Calculated properties

1. ScZrRuAg(110) surface (space group P4mm, tetragonal), thickness t = 6.7 Å: vdW-DF3-opt1 density of states within about 0.2 eV of the Fermi level 0.738 states/eV per atom
2. AuSn(110) surface (space group Pnma, orthorhombic), thickness t = 9.9 Å: r²SCAN (remark: doubtful) density of states within about 0.2 eV of the Fermi level 0.385 states/eV per atom
3. Mn2Bi3 (space group R-3c), (0001) surface, 8.7 Å film: HSE06 density of states within about 0.2 eV of the Fermi level 0.469 states/eV per atom, spin polarisation near the Fermi level -4.58 %, largest spin moment on one atom 4.606 μB
4. IrB2 (iridium diboride) (space group Pmmn, orthorhombic), (100) facet, thickness t = 7.8 Å: HSE06 density of states within about 0.2 eV of the Fermi level 0.145 states/eV per atom
5. La2IrAg (space group R-3m, rhombohedral): HISS (remark: doubtful) density of states within about 0.2 eV of the Fermi level 0.312 states/eV per atom
6. PdNi4(100) surface (space group I4/mmm, tetragonal), thickness t = 8.9 Å: HISS (remark: doubtful: the cells may be in different spin or electronic states, so their differences needn't come from the stated change) density of states within about 0.2 eV of the Fermi level 0.226 states/eV per atom, spin polarisation near the Fermi level -1.34 %, largest spin moment on one atom 1.015 μB
7. IrAl2(10-10) surface (space group P-62m, hexagonal), thickness t = 12.3 Å: r²SCAN density of states within about 0.2 eV of the Fermi level 0.320 states/eV per atom
8. Sr2O5I (space group C2): vdW-DF2 density of states within about 0.2 eV of the Fermi level 0.438 states/eV per atom
9. Ru3Co2Ni2(010) surface (space group Cm, monoclinic), thickness t = 5.1 Å: PBEsol density of states within about 0.2 eV of the Fermi level 1.600 states/eV per atom, spin polarisation near the Fermi level -11.78 %, largest spin moment on one atom 1.621 μB
10. TbCo2B2 (space group I4/mmm, tetragonal): PBEsol (remark: not the ground state) density of states within about 0.2 eV of the Fermi level 1.179 states/eV per atom, spin polarisation near the Fermi level -72.54 %, largest spin moment on one atom 5.964 μB
11. YNiCuZn (space group R3m, rhombohedral): r²SCAN density of states within about 0.2 eV of the Fermi level 0.542 states/eV per atom, mean Fermi velocity 5.440 10⁵ m/s
12. rhombohedral Ni3Se2 (space group R32), (0001) surface, 4.7 Å film: LDA density of states within about 0.2 eV of the Fermi level 1.440 states/eV per atom
13. L12 VRh3(111) surface, thickness t = 6.5 Å: LDA density of states within about 0.2 eV of the Fermi level 1.148 states/eV per atom
14. RuBiAs (space group P21/c), (010) surface, 9.7 Å film: r²SCAN density of states within about 0.2 eV of the Fermi level 0.419 states/eV per atom
15. CoNi4 (space group I4/m), (001) surface, 5.2 Å film: HSE06 (remark: doubtful: the cells may be in different spin or electronic states, so their differences needn't come from the stated change) density of states within about 0.2 eV of the Fermi level 0.236 states/eV per atom, spin polarisation near the Fermi level -22.40 %, largest spin moment on one atom 1.896 μB
16. Ir5CuAl4(110) surface (space group P4/mmm, tetragonal), thickness t = 6.3 Å: r2SCAN+rVV10 density of states within about 0.2 eV of the Fermi level 0.688 states/eV per atom
17. MoPtNi2 (space group I4/mmm): r²SCAN density of states within about 0.2 eV of the Fermi level 0.756 states/eV per atom, mean Fermi velocity 3.622 10⁵ m/s
18. Ti2NbSn (space group Cmcm, orthorhombic): PBEsol density of states within about 0.2 eV of the Fermi level 0.905 states/eV per atom, shear modulus (Hill average) 60.29 GPa, Young's modulus (Hill average) 158.0 GPa, Poisson's ratio (Hill average) 0.310, longitudinal speed of sound in a polycrystal 5.478 km/s, transverse speed of sound in a polycrystal 2.872 km/s
19. HfIrSn, (110) thin film, t ≈ 9 Å, outermost Ir atoms replaced with Ru: r²SCAN density of states within about 0.2 eV of the Fermi level 0.792 states/eV per atom
20. Hf2NiAsP(10-10) surface (space group P63/mmc, hexagonal), thickness t = 9.8 Å: LDA density of states within about 0.2 eV of the Fermi level 0.441 states/eV per atom
21. HfCoSi(001) surface (space group Pnma, orthorhombic), thickness t = 3.5 Å: LDA density of states within about 0.2 eV of the Fermi level 0.896 states/eV per atom
22. Ba5Mg4In4 (space group C2/m), (101) surface, 4.7 Å film: HSE06 density of states within about 0.2 eV of the Fermi level 0.733 states/eV per atom
23. Eu2PBr(10-10) surface (space group R-3m, rhombohedral), thickness t = 4.9 Å: PBEsol density of states within about 0.2 eV of the Fermi level 1.523 states/eV per atom, spin polarisation near the Fermi level 99.26 %, largest spin moment on one atom 6.872 μB
24. B2 VRu (space group Pm-3m), (110) surface, 12.6 Å film: rVV10 density of states within about 0.2 eV of the Fermi level 1.385 states/eV per atom
25. HfZr2NbN4(11-20) surface (space group R3m, rhombohedral), thickness t = 7.9 Å: HSE06 density of states within about 0.2 eV of the Fermi level 0.339 states/eV per atom
26. Nb8Ge(100) surface (space group Fmmm, orthorhombic), thickness t = 9.2 Å: PBEsol density of states within about 0.2 eV of the Fermi level 1.134 states/eV per atom
27. TiZn(101) surface (space group P4/mmm, tetragonal), thickness t = 13.5 Å: r²SCAN density of states within about 0.2 eV of the Fermi level 1.131 states/eV per atom
28. V3Ag2 (space group I4/mmm), (110) surface, 8.5 Å film: BLYP density of states within about 0.2 eV of the Fermi level 0.831 states/eV per atom
29. CuAl8(110) surface (space group I4/mmm, tetragonal), thickness t = 11.9 Å: HSE06 density of states within about 0.2 eV of the Fermi level 0.313 states/eV per atom
30. MgSc5Ir4 (space group P4/mmm, tetragonal): PBEsol density of states within about 0.2 eV of the Fermi level 0.356 states/eV per atom, shear modulus (Hill average) 59.39 GPa, Young's modulus (Hill average) 149.4 GPa, elastic constant C11 226.0 GPa, elastic constant C12 55.10 GPa, elastic constant C13 68.81 GPa
31. Ti2MoAl (space group P4/mmm, tetragonal): HSE06 density of states within about 0.2 eV of the Fermi level 0.444 states/eV per atom, mean Fermi velocity 4.765 10⁵ m/s
32. Ag4Cu, (001) thin film, roughly 9 Å in thickness, a {111} face of the cubic parent, outermost silver substituted with zinc: HSE06 (remark: doubtful) density of states within about 0.2 eV of the Fermi level 0.291 states/eV per atom